Crystal, Space group, Case, Method, Remark, Net magnetic moment [μB/atom]
Ni5Fe2Co, No. 65, -, DFT-r2SCAN, -, 1.38
MnLaP2, No. 166, -, DFT-r2SCAN, -, 0.89
CuPt4Cr3, No. 123, -, PBEsol+SOC, not the ground state; doubtful, 0.18
MnF6, No. 148, -, r2SCAN+D3(BJ), -, 0.14
Co8Fe2Nb, No. 12, strained +5.4% in shear between [010] and [100], DFT-HSE06, -, 1.79
Cu3AgCo, No. 160, -2% (0001) biaxial strain, vdW-DF-C09, -, 0.30
Pu2O3, P-3m1, "+3.6% uniaxial strain along [11-20], other dimensions held", SOGGA11, -, 2.00
La2RuAlO6, R-3, -, DFT-r2SCAN, -, 0.10
InMoMg2O6, No. 146, -1% (0001) biaxial strain, DFT (LDA), -, 0.10
Al2Co6BC, No. 166, -, HLE17, -, 0.50
Co2NiTi, No. 123, pressure: 2.5 GPa, rMS-RPBEl, -, 0.45
NbMo2Te6, No. 12, constrained to the Mo2VTe6 lattice, r2SCAN+rVV10, -, 0.09
Al3Cr, No. 139, -, r2SCAN+rVV10, not the ground state, 0.65
Cu2Ag2EuLaGe4, No. 21, constrained to the SrEuAg2Cu2Ge4 lattice, HSEsol, -, 0.70
VSe, P63/mmc, -1% biaxial strain in the (0001) plane, DFT-HSE06, not the ground state, 1.50
Co2TiSc, No. 123, -, OFR2, -, 0.28